Simulation summary

formula, system, method, single-Mg insertion potential [V], relaxation volume of one Mg interstitial [Å³], total magnetic moment of the cell with one extra Mg atom relative to the pristine cell [Bohr magnetons]
monoclinic Lu4Al2O9, interstitial magnesium (Mg_{i}), r2SCAN, -1.24, 7.2, 0.00
GGG (Gd3Ga5O12), interstitial magnesium (Mg_{i}), r2SCAN, -1.13, 15.2, 0.00